PBEsol on rescaled r2SCAN geometries gives a self-supporting film (orientation (111), thickness 1.17 nm) of hafnium nitride (Fm-3m, #225) (atomic layers: 9, termination: Hf on both faces) (remark: this method missed its lab check on elements' work functions) an electron work function of 4.55 eV.
r2SCAN+rVV10 gives single Cs atom on freestanding graphene with an alternating N/O-substituted divacancy of 4 rim atoms (adsorption site, 70-atom periodic sheet) a Φ (atom side) of 2.77 eV.
RPBE on rescaled r2SCAN geometries gives an isolated [0001] nanowire with a diameter of 0.63 nm, made of Pd2Al3 (P-3m1, #164) (10 atoms/cell, cell formula Al6Pd4) (remark: this method missed its lab check on elements' work functions; counted from a Fermi level inside its gap) an electron work function of 4.26 eV.
rev-vdW-DF2 gives an adlayer of vtms on Al/Cu-terminated η2-CuAl(001) (axes b < c < a) (1.23 nm² cell, vtms: vinyltrimethylsilane, SiC5H12) a work function Φ at 0.8 nm⁻² of 4.26 eV, an average Bader charge per adsorbate at a coverage of 0.8 nm⁻² of -1.35 e, a work function Φ at 1.6 nm⁻² of 4.34 eV, an average Bader charge per adsorbate at a coverage of 1.6 nm⁻² of -1.33 e, a work function Φ at 2.4 nm⁻² of 4.41 eV and an average Bader charge per adsorbate at a coverage of 2.4 nm⁻² of -1.32 e.